Computed values

bare TiN(100), C atom (in C8H10O2Ru; bonded to 3 H and C; 3.3 Å above the adsorbate-free surface's top heavy atom) of the adsorbed product of the step Ru(dmbd)(CO)3 → Ru(dmbd)(CO)2* + CO* (dmbd = 2,3-dimethylbutadiene), coverage 0.86 per nm²
functional: r2SCAN ΔSCF on r2SCAN+rVV10 geometries
remark: not checked against measurements; the product may have lower forms
core-level C 1s binding-energy shift (relative to C bonded to 3 H and C in gaseous Ru(dmbd)(CO)3, after adding the adsorbate-free surface's work function): -2.80 eV
initial-state part of the C 1s shift (relative to C bonded to 3 H and C in gaseous Ru(dmbd)(CO)3, after adding the adsorbate-free surface's work function): -0.91 eV
final-state (screening) part of the C 1s shift (relative to C bonded to 3 H and C in gaseous Ru(dmbd)(CO)3, after adding the adsorbate-free surface's work function): -1.89 eV

OH-terminated amorphous SiO2 (4.1 OH nm⁻²), C atom (in C8H18MoN2; bonded to N and 3 C; C-N 1.44 Å, C-C 1.53 Å) of the adsorbed product of the step O-H* + O-Mo(NtBu)2(NMe2)* → (O)2Mo(NtBu)2* + HNMe2 (earlier: Mo(NtBu)2(NMe2)2 binds at O-H and loses NMe2 as HNMe2), adsorbed at an areal density of 0.69/nm²
functional: PBEsol ΔSCF on r2SCAN+rVV10 geometries
remark: not checked against measurements; one small patch, and a learned potential made the glass; the surface is metastable, as it has a lower form; the product may have lower forms
core-level C 1s binding-energy shift (relative to C bonded to N and 3 C in gaseous Mo(NtBu)2(NMe2)2): 0.68 eV

bare Mo(110), C atom (in C2H5; bonded to 2 H and C, and to 3 Mo of the surface; one of 2 alike) of the adsorbed product of the step ZnEt* → Zn* + Et* (earlier: ZnEt2 dissociates at its bond to Et), coverage 0.89 per nm²
functional: r2SCAN ΔSCF on r2SCAN+rVV10 geometries
remark: not checked against measurements; the product may have lower forms
core-level C 1s binding-energy shift (relative to C bonded to 3 H and C in gaseous ZnEt2, after adding the adsorbate-free surface's work function): -1.12 eV
initial-state part of the C 1s shift (relative to C bonded to 3 H and C in gaseous ZnEt2, after adding the adsorbate-free surface's work function): 2.42 eV
final-state (screening) part of the C 1s shift (relative to C bonded to 3 H and C in gaseous ZnEt2, after adding the adsorbate-free surface's work function): -3.54 eV

pristine RuAl (110) facet, C atom (bonded to 2 C and 2 Co) of intact adsorbed dicobalt hexacarbonyl tert-butylacetylene, adsorbed at an areal density of 1.00/nm²
functional: RPBE ΔSCF on r2SCAN+rVV10 geometries
remark: not checked against measurements; at best metastable, as a reacted form is lower
core-level C 1s binding-energy shift (relative to C bonded to 2 C and 2 Co in gaseous CCTBA, after adding the adsorbate-free surface's work function): -1.91 eV

H-terminated Si(100)-(2×1) (one H per dimer atom), C atom (in C3CoNO4; bonded to O and Co; one of 3 alike) of reacted Co(CO)3(NO) (inserted into a surface Si-Si bond), adsorbed at an areal density of 0.85/nm²
functional: r2SCAN ΔSCF on r2SCAN+rVV10 geometries
remark: not checked against measurements; other products may be lower; less sure, as electrons probably drifted into a level that the hole pulls down
core-level C 1s binding-energy shift (relative to C bonded to O and Co in gaseous Co(CO)3(NO)): -2.34 eV
final-state (screening) part of the C 1s shift (relative to C bonded to O and Co in gaseous Co(CO)3(NO)): -2.02 eV

Ru(0001) with one fcc-bound H atom per top-layer Ru atom, C atom (bonded to 2 N, and to Ru of the surface) of intact adsorbed 1,3-dimethylimidazol-2-ylidene, adsorbed at an areal density of 0.99/nm²
functional: r2SCAN ΔSCF on r2SCAN+rVV10 geometries
remark: not checked against measurements; at best metastable, as a reacted form is lower
core-level C 1s binding-energy shift (relative to C bonded to 2 N in gaseous IMe, after adding the adsorbate-free surface's work function): 0.97 eV
initial-state part of the C 1s shift (relative to C bonded to 2 N in gaseous IMe, after adding the adsorbate-free surface's work function): 3.58 eV
final-state (screening) part of the C 1s shift (relative to C bonded to 2 N in gaseous IMe, after adding the adsorbate-free surface's work function): -2.61 eV

clean NiSi(010) (Pnma setting, b the shortest axis), C atom (in C10H10Ru; bonded to 2 C and Ru, and to Si of the surface) of reacted RuCp2 (rearranged), adsorbed at an areal density of 0.89/nm²
functional: r2SCAN ΔSCF on r2SCAN+rVV10 geometries
remark: not checked against measurements; the thin slab distorts; the surface is metastable, as it has a lower form; other products may be lower
core-level C 1s binding-energy shift (relative to C bonded to H, 2 C and Ru in gaseous RuCp2, after adding the adsorbate-free surface's work function): -0.84 eV
initial-state part of the C 1s shift (relative to C bonded to H, 2 C and Ru in gaseous RuCp2, after adding the adsorbate-free surface's work function): 1.69 eV
final-state (screening) part of the C 1s shift (relative to C bonded to H, 2 C and Ru in gaseous RuCp2, after adding the adsorbate-free surface's work function): -2.53 eV

hydroxylated m-HfO2(-111) with 2.3 terminal OH, 2.3 bridging OH and 2.3 H2O per nm², C atom (in CHO2; bonded to H and 2 O) of reacted HCOOH (split into CHO2 (on Hf) and H (on O)), adsorbed at an areal density of 0.76/nm²
functional: r2SCAN ΔSCF on r2SCAN+rVV10 geometries
remark: not checked against measurements; other products may be lower; less sure, as electrons probably drifted into a level that the hole pulls down
core-level C 1s binding-energy shift (relative to C bonded to H and 2 O in gaseous HCOOH): -2.21 eV
final-state (screening) part of the C 1s shift (relative to C bonded to H and 2 O in gaseous HCOOH): -2.01 eV

bare CoSi2(111) slab whose topmost trilayer is Si–Co–Si, C atom (bonded to 2 C and N) of intact adsorbed aniline, adsorbed at an areal density of 0.91/nm²
functional: RPBE ΔSCF on r2SCAN+rVV10 geometries
remark: not checked against measurements
core-level C 1s binding-energy shift (relative to C bonded to N and 2 C in gaseous aniline, after adding the adsorbate-free surface's work function): -0.44 eV

hydroxylated α-Al2O3(0001) termination with 15.3 μ-OH/nm², C atom (bonded to 3 H and B; one of 3 alike) of intact adsorbed BMe3, adsorbed at an areal density of 0.73/nm²
functional: HSE06 ΔSCF on r2SCAN+rVV10 geometries
remark: not checked against measurements
core-level C 1s binding-energy shift (relative to C bonded to 3 H and B in gaseous BMe3): -2.01 eV

β-silicon nitride, Al-on-Si substitution adjacent to a C-on-N substitution, charge 0, on the N site with 3 Si at 1.73 Å, atom: C with 1 N at 1.72 Å, 2 Si at 1.86 Å and 1 Al at 1.98 Å, part of the defect
functional: HSE06 ΔSCF on r2SCAN geometries
remark: such values missed their lab check
core-level C 1s binding-energy shift (relative to C on Si's site at charge 0): -5.73 eV

clean W(110) surface, C atom (in C8H10O2Ru; bonded to O and Ru, and to 2 W of the surface) of the adsorbed product of the step Ru(dmbd)(CO)3 → Ru(dmbd)(CO)2* + CO* (dmbd = 2,3-dimethylbutadiene), adsorbed at an areal density of 0.88/nm²
functional: RPBE ΔSCF on r2SCAN+rVV10 geometries
remark: not checked against measurements; the product may have lower forms
core-level C 1s binding-energy shift (relative to C bonded to O and Ru in gaseous Ru(dmbd)(CO)3, after adding the adsorbate-free surface's work function): -3.04 eV